Computed values

Task: estimate the optB88-vdW on rev-vdW-DF2 geometries result for an ordered monolayer of the carboxylic acid C12H25NO2 (R-COOH → RCOO* + H*, R = 11-aminoundecyl, H* on a surface anion) on clean monoclinic ZrO2(-111) (remark: not checked against measurements; a small difference, which magnifies errors).
Answer: incremental reaction energy per added molecule (2.25 → 4.51 nm⁻², negative if exothermic) -3.1 eV

Q: What does rev-vdW-DF2 give for an ordered monolayer of the sulfonic acid C6H6O3S (R-SO3H → RSO3* + ½ H2, R = phenyl) on pristine Au(111) (remark: not checked against measurements; without the herringbone reconstruction; a small difference, which magnifies errors)?
A: The incremental reaction energy per added molecule (3.43 → 3.92 nm⁻², negative if exothermic) is -1.0 eV and the incremental reaction energy per added molecule (3.92 → 4.58 nm⁻², negative if exothermic) is -1.2 eV.

Task: estimate the optB88-vdW on rev-vdW-DF2 geometries result for an ordered monolayer of the thiol C11H24OS (R-SH → RS* + ½ H2, R = 11-hydroxyundecyl) on bare NiAl(110) (remark: not checked against measurements; a small difference, which magnifies errors).
Answer: incremental reaction energy per added molecule (3.46 → 4.33 nm⁻², negative if exothermic) -2.9 eV

Task: estimate the optB88-vdW on rev-vdW-DF2 geometries result for an ordered monolayer of the carboxylic acid C12H25NO2 (R-COOH → RCOO* + H*, R = 11-aminoundecyl, H* on a surface anion) on bare monoclinic HfO2(001) (remark: not checked against measurements; the surface may rebuild to a lower form; a small difference, which magnifies errors; at one density or more, includes a rearrangement of the surface).
Answer: incremental reaction energy per added molecule (2.53 → 3.79 nm⁻², negative if exothermic) -3.8 eV

Q: What does r2SCAN+rVV10 on rev-vdW-DF2 geometries give for an ordered monolayer of the thiol C7H8S (R-SH → RS* + H*, R = benzyl, H* on a surface anion) on bare GaN(10-10) (remark: not checked against measurements; a small difference, which magnifies errors)?
A: The incremental reaction energy per added molecule (2.43 → 3.04 nm⁻², negative if exothermic) is -2.6 eV and the incremental reaction energy per added molecule (3.04 → 4.06 nm⁻², negative if exothermic) is -3.4 eV.

Task: estimate the optB88-vdW on rev-vdW-DF2 geometries result for an ordered monolayer of the phosphonic acid C8H19O3P (R-PO(OH)2 → RPO3H* + H*, R = octyl, H* on a surface anion) on clean RuO2(110) surface (remark: not checked against measurements; r2SCAN+rVV10's magnetism here may be an artefact; a small difference, which magnifies errors; at one density or more, without spin, though the layer may be magnetic).
Answer: incremental reaction energy per added molecule (2.55 → 3.40 nm⁻², negative if exothermic) -2.5 eV

Q: What does optB88-vdW on rev-vdW-DF2 geometries give for an ordered monolayer of the alkyne C14H26 (R-C≡CH → RCC* + ½ H2, R = dodecyl) on pristine Al(111) (remark: not checked against measurements; a thicker slab binds a little more weakly; a small difference, which magnifies errors)?
A: The incremental reaction energy per added molecule (3.63 → 4.15 nm⁻², negative if exothermic) is -1.9 eV and the incremental reaction energy per added molecule (4.15 → 4.84 nm⁻², negative if exothermic) is -1.8 eV.

Q: What does r2SCAN+rVV10 on rev-vdW-DF2 geometries give for an ordered monolayer of the phosphonic acid C6H7O3P (R-PO(OH)2 → RPO3H* + ½ H2, R = phenyl) on bare Ir(111) (remark: not checked against measurements; a thicker slab probably binds a little more strongly; a small difference, which magnifies errors)?
A: The incremental reaction energy per added molecule (3.93 → 4.49 nm⁻², negative if exothermic) is -1.7 eV and the incremental reaction energy per added molecule (4.49 → 5.24 nm⁻², negative if exothermic) is -2.1 eV.

Task: estimate the optB88-vdW on rev-vdW-DF2 geometries result for an ordered monolayer of the phosphonic acid C6H6F9O3P (R-PO(OH)2 → RPO3H* + H*, R = 1H,1H,2H,2H-perfluorohexyl, H* on a surface anion) on clean AlN(10-10) surface (remark: not checked against measurements; a small difference, which magnifies errors; at one density or more, protons moved, so the layer isn't quite the equation's product).
Answer: incremental reaction energy per added molecule (2.16 → 2.59 nm⁻², negative if exothermic) -6.5 eV and incremental reaction energy per added molecule (2.59 → 3.24 nm⁻², negative if exothermic) -8.2 eV

Task: estimate the r2SCAN+rVV10 on rev-vdW-DF2 geometries result for an ordered monolayer of the phosphonic acid C6H7O3P (R-PO(OH)2 → RPO3H* + H*, R = phenyl, H* on a surface anion) on bare La2O3(0001) in its hexagonal polymorph (remark: not checked against measurements; a small difference, which magnifies errors; at one density or more, protons moved, so the layer isn't quite the equation's product; at one density or more, includes a rearrangement of the surface).
Answer: incremental reaction energy per added molecule (2.99 → 3.74 nm⁻², negative if exothermic) -3.9 eV and incremental reaction energy per added molecule (3.74 → 4.99 nm⁻², negative if exothermic) -0.2 eV

Task: estimate the optB88-vdW on rev-vdW-DF2 geometries result for an ordered monolayer of the thiol C6H6S (R-SH → RS* + ½ H2, R = phenyl) on bare Nb(110) (remark: not checked against measurements; a small difference, which magnifies errors).
Answer: incremental reaction energy per added molecule (4.34 → 5.21 nm⁻², negative if exothermic) -1.9 eV

Q: What does optB88-vdW on rev-vdW-DF2 geometries give for an ordered monolayer of the thiol C12H26S (R-SH → RS* + ½ H2, R = dodecyl) on pristine Ni(111) (remark: not checked against measurements; a small difference, which magnifies errors; at one density or more, not fully relaxed)?
A: The incremental reaction energy per added molecule (4.81 → 5.50 nm⁻², negative if exothermic) is -3.2 eV.

Q: What does optB88-vdW on rev-vdW-DF2 geometries give for an ordered monolayer of the alkyne C8H6 (R-C≡CH → RCC* + ½ H2, R = phenyl) on pristine Ta(110) (remark: not checked against measurements; a small difference, which magnifies errors)?
A: The incremental reaction energy per added molecule (3.72 → 4.35 nm⁻², negative if exothermic) is -4.2 eV and the incremental reaction energy per added molecule (4.35 → 5.21 nm⁻², negative if exothermic) is -1.7 eV.

Q: What does rev-vdW-DF2 give for an ordered monolayer of the amine C8H19N (R-NH2 → RNH2*, R = octyl) on adsorbate-free β-phase Mo2N(001) (remark: not checked against measurements; r2SCAN+rVV10's magnetism here may be an artefact; the uncoated surface has a lower, rebuilt form; a small difference, which magnifies errors)?
A: The incremental reaction energy per added molecule (3.69 → 5.54 nm⁻², negative if exothermic) is -1.4 eV.

Q: What does BEEF-vdW on rev-vdW-DF2 geometries give for an ordered monolayer of the amine C4H11N (R-NH2 → RNH2*, R = butyl) on clean TiN(100) surface (remark: not checked against measurements; a small difference, which magnifies errors)?
A: The incremental reaction energy per added molecule (3.20 → 3.74 nm⁻², negative if exothermic) is -0.2 eV and the incremental reaction energy per added molecule (3.74 → 4.48 nm⁻², negative if exothermic) is -0.3 eV.

Task: estimate the BEEF-vdW on rev-vdW-DF2 geometries result for an ordered monolayer of the alcohol C8H18O (R-OH → RO* + H*, R = octyl, H* on a surface anion) on bare rutile SnO2(110) (remark: not checked against measurements; sensitive to the slab's thickness; a small difference, which magnifies errors).
Answer: incremental reaction energy per added molecule (2.33 → 3.11 nm⁻², negative if exothermic) -1.1 eV

Q: What does BEEF-vdW on rev-vdW-DF2 geometries give for an ordered monolayer of the phosphonic acid C12H27O3P (R-PO(OH)2 → RPO3H* + ½ H2, R = dodecyl) on pristine Ti(0001) (remark: not checked against measurements; r2SCAN+rVV10's magnetism here may be an artefact; a small difference, which magnifies errors; at one density or more, a packing that reacted further is lower, so the layer may not last; at one density or more, without spin, though the layer may be magnetic)?
A: The incremental reaction energy per added molecule (3.37 → 3.85 nm⁻², negative if exothermic) is -3.0 eV.

Q: What does BEEF-vdW on rev-vdW-DF2 geometries give for an ordered monolayer of the carboxylic acid C3H6O2 (R-COOH → RCOO* + ½ H2, R = ethyl) on pristine Ag(111) (remark: not checked against measurements; a small difference, which magnifies errors)?
A: The incremental reaction energy per added molecule (3.97 → 4.63 nm⁻², negative if exothermic) is -0.1 eV and the incremental reaction energy per added molecule (4.63 → 5.56 nm⁻², negative if exothermic) is 0.2 eV.

Q: What does r2SCAN+rVV10 on rev-vdW-DF2 geometries give for an ordered monolayer of the carboxylic acid C9H18O2 (R-COOH → RCOO* + H*, R = octyl, H* on a surface anion) on bare rutile GeO2(110) (remark: not checked against measurements; sensitive to the slab's thickness; a small difference, which magnifies errors; at one density or more, protons moved, so the layer isn't quite the equation's product)?
A: The incremental reaction energy per added molecule (3.74 → 4.20 nm⁻², negative if exothermic) is -1.1 eV.